DFT results

Crystal	Symmetry	Functional	Highest LO frequency of the IR-active modes [1/cm]
orthorhombic AgBa$_2$F$_8$	Immm, orthorhombic	r2SCAN and HSE06	606
orthorhombic Br$_2$Ga	Pnna, orthorhombic	r2SCAN and r2SCAN+rVV10	294
Ti2Ru3As2	R3m	DFT-r2SCAN	332
monoclinic S$_6$SiZn$_4$	Cc, monoclinic	DFT-r2SCAN	604
triclinic O$_{11}$Sr$_4$Zr$_4$	P1, triclinic	DFT-r2SCAN	782
alpha-O$_4$TeV	-	r2SCAN+U+rVV10 and HSE06	1003
orthorhombic CaS$_4$Y$_2$	Pnma, orthorhombic	DFT-r2SCAN	353
monoclinic Al$_2$Se$_3$	Cc, monoclinic	DFT-r2SCAN	440
monoclinic ClInTe	P2$_1$/c, monoclinic	r2SCAN and r2SCAN+rVV10	317
monoclinic Ca$_3$CuIrO$_6$	C2/c, monoclinic	r2SCAN and HSE06	672
trigonal GeSSb$_4$Te$_6$	P$\bar{3}$m1, trigonal	r2SCAN and r2SCAN+rVV10	227
monoclinic LiO$_6$Si$_2$V	C2/c, monoclinic	r2SCAN+U and HSE06	1185
SrCaCoF6	P-31c	r2SCAN+U and HSE06	486
monoclinic EuO$_6$SbSr$_2$	P2$_1$/c, monoclinic	r2SCAN and HSE06	706
T′-Pr2CuO4	I4/mmm	r2SCAN and HSE06	608
rhombohedral CdO$_6$Rb$_2$Se$_2$	R$\bar{3}$m, rhombohedral	DFT-r2SCAN	814
tetragonal ClNa$_3$O$_4$W	P4/nmm, tetragonal	DFT-r2SCAN	911
rhombohedral MoO$_6$Y$_3$	R$\bar{3}$, rhombohedral	r2SCAN+U and HSE06	645
AgCuIn2S4	I-4	DFT-r2SCAN	340
rhombohedral CaF$_3$In	R3m, rhombohedral	DFT-r2SCAN	437
BaAu2SnSe3S	P1	r2SCAN and r2SCAN+rVV10	333
triclinic F$_4$NiRh	P$\bar{1}$, triclinic	r2SCAN+U and HSE06	657
orthorhombic CaO$_7$P$_2$Pt	Imma, orthorhombic	DFT-r2SCAN	1287
rhombohedral AlO$_6$ScZn$_3$	R3m, rhombohedral	DFT-r2SCAN	736
triclinic F$_5$O$_7$V$_4$	P1, triclinic	r2SCAN+U and HSE06	1057
Ba2SrWO6	R-3	DFT-r2SCAN	698
Ba2PrRuO6	C2/m	r2SCAN and HSE06	706
rhombohedral AgF$_7$In$_2$	R$\bar{3}$m, rhombohedral	DFT-r2SCAN	619
monoclinic InPS$_2$Se$_2$	C2, monoclinic	r2SCAN and r2SCAN+rVV10	563
triclinic O$_{14}$P$_4$Rh$_2$Sr	P$\bar{1}$, triclinic	DFT-r2SCAN	1232
rhombohedral Bi$_2$MnO$_6$Pd	R3, rhombohedral	r2SCAN+U and HSE06	571
ZnCrTeO6	P-31c	r2SCAN and HSE06	734